According to DFT-r2SCAN, Sr2BiScO6 (P21/c) has a Vzz(Sr) of -4.69 ×10²¹ V/m², an EFG asymmetry parameter η at the Sr site of 0.50, a Sr NQCC (absolute value) of 34.6 MHz, a highest Sr NQR frequency of 5.65 MHz, a Vzz(Bi) of 2.55 ×10²¹ V/m² and an EFG asymmetry parameter η at the Bi site of 0.66.
At the DFT-HSE06 level, monoclinic YSe3O9 (Cc) shows a calculated VBM–CBM gap of 1.91 eV.
According to DFT-r2SCAN, cubic Y6In2BO (Fm-3m) has a single-crystal elastic constant C11 of 155 GPa, a single-crystal elastic constant C12 of 37.1 GPa and a single-crystal elastic constant C44 of 57.9 GPa.
According to DFT-r2SCAN, orthorhombic titanium silicide Ti3Si (Cmcm) has a normalized volume derivative of the magnetic moment, (V/M)(dM/dV) of 2.82 and a bulk modulus (K) of 137 GPa.
According to DFT-r2SCAN, tetragonal Cu3AsSe4 (I-42m) has an unscreened plasma frequency of 1.86 eV, an rms band velocity at the Fermi level of 3.50 ×10⁵ m/s, an interconnect figure of merit ρλ of 51.4 ×10⁻¹⁶ Ω m², a minimum plasma frequency of 1.70 eV, a highest plasma frequency ωp in any direction of 1.94 eV and a ρλ along the most favorable axis of 48.3 ×10⁻¹⁶ Ω m².
At the DFT-r2SCAN level, orthorhombic Y2GeSi (Amm2) shows a Vzz(Ge) of -8.53 ×10²¹ V/m², an EFG asymmetry parameter η at the Ge site of 0.33, a Ge NQCC (absolute value) of 40.4 MHz, a highest Ge NQR frequency of 6.68 MHz, a Vzz(Si) of -3.45 ×10²¹ V/m² and an EFG asymmetry parameter η at the Si site of 0.39.
According to DFT-r2SCAN, orthorhombic CaAuZn2Al intermetallic (Imm2) has a formation energy of -0.46 eV atom⁻¹.
At the DFT-r2SCAN level, orthorhombic Sc2ZrCo intermetallic (Imm2) shows a mean Bader charge on scandium atoms of 1.21 e, a mean Bader charge on zirconium atoms of -0.24 e and a mean Bader charge on cobalt atoms of -2.18 e.